First-principles data

[r²SCAN] Cu3Au-type MnNi₃, at 300 K: median free path (heat carriers) = 21 nm, median speed (heat carriers) = 2.7 km/s, median lifetime (heat carriers) = 7.5 ps
[r²SCAN] NaGe₂N₃ in Cmc2₁, at 300 K: median free path (heat carriers) = 170 nm, median speed (heat carriers) = 3.8 km/s, median lifetime (heat carriers) = 40 ps
[r²SCAN] Ba2YAg5S6 in C2/m: vibrational free energy (50 K) = 25 meV/atom, vibrational free energy (100 K) = 19 meV/atom, vibrational free energy (200 K) = -6 meV/atom, vibrational free energy (298 K) = -43 meV/atom, vibrational free energy (600 K) = -197 meV/atom, vibrational free energy (1000 K) = -462 meV/atom
[r²SCAN] La₆Al₂GeS₁₄ in P3, at 600 K: lattice thermal conductivity = 0.91 W/(m K), isotopically pure lattice thermal conductivity = 0.91 W/(m K), lattice thermal conductivity in 100 nm grains = 0.76 W/(m K), lattice thermal diffusivity = 0.53 mm²/s, isochoric heat capacity = 1.71 MJ/(m³ K), heat capacity weighted anharmonic linewidth percent of frequency = 6.1
[HSE06+SOC] Ag₂HgSnTe₂S₂ in C2, mobile electrons: Seebeck coefficient at 300 K (doping 1e+18 per cm³) = -206 μV/K, Seebeck coefficient at 300 K (doping 1e+19 per cm³) = -69 μV/K, Seebeck coefficient at 300 K (doping 1e+20 per cm³) = -31 μV/K
[r²SCAN] MgZn₃S₄ in P4̄3m (remark: signs depend on the cell's orientation): ions' part of the Pockels coefficient (r41) = -0.26 pm/V
[HSE06+SOC] AgInTe₂ in Pna2₁: undoped Seebeck coefficient (a, 600 K) = -459 μV/K, undoped Seebeck coefficient (a, 900 K) = -310 μV/K, undoped Seebeck coefficient (b, 600 K) = -522 μV/K, undoped Seebeck coefficient (b, 900 K) = -345 μV/K, undoped Seebeck coefficient (c, 600 K) = -570 μV/K, undoped Seebeck coefficient (c, 900 K) = -369 μV/K
[r²SCAN] MoPt2-type WPt₂: percent change of axes for 1 percent of volume (a) = 0.36, percent change of axes for 1 percent of volume (b) = 0.30, percent change of axes for 1 percent of volume (c) = 0.35
[r²SCAN+U and HSE06] Sr₂Mn(OH)₆ in P2₁/c: electronic permittivity = 2.84, ionic permittivity = 10.8, refractive index = 1.69, birefringence = 0.005, reflectance below the gap = 0.065, electronic polarisability = 13.5 Å³ per formula unit
[r²SCAN+rVV10] Rb₂Te₂ in P6̄2m: highest phonon frequency = 183 cm-1, mean phonon frequency = 72 cm-1, Debye temperature of the mean phonon frequency = 137 K, widest phonon gap = 59 cm-1, zero point energy = 13.3 meV/atom, isochoric specific heat at 298 K = 0.231 J/(g K)
[r²SCAN] forsterite (Mg2SiO4) in Pnma: rms displacement at 298 K (O, a) = 0.074 Å, rms displacement at 298 K (O, b) = 0.071 Å, rms displacement at 298 K (O, c) = 0.066 Å
[r²SCAN] PbSbO2I in Cmcm: Frohlich binding (hole) = 90 meV, Frohlich binding (electron) = 52 meV
[HSE] LaGa(PO4)2 in P-3: electronic permittivity = 3.08, refractive index = 1.75, birefringence = 0.005, reflectance below the gap = 0.075, electronic polarisability = 13.9 Å³ per formula unit
[r²SCAN] Ba₂SrSeO₆ in Fm3̄m: electron Frohlich coupling = 2.48, electron polaron binding = 133 meV, electron polaron mass = 0.87 m_e, hole Frohlich coupling = 5.64, mean longitudinal polar phonon = 52 meV
[r²SCAN+U] ZnNiGaO₄ in C2/c: mean on site force constant (Zn) = 171 N/m, mean on site force constant (Ni) = 405 N/m, mean on site force constant (Ga) = 280 N/m, mean on site force constant (O) = 231 N/m
[r²SCAN] BaAl2Sb2O7 in R32: strongest Raman line = 433 cm-1, strongest Raman line percent of area = 26, strongest Raman line efficiency = 100 ×10⁻⁹ per cm per sr, total Raman efficiency = 380 ×10⁻⁹ per cm per sr, mean electronic permittivity = 3.26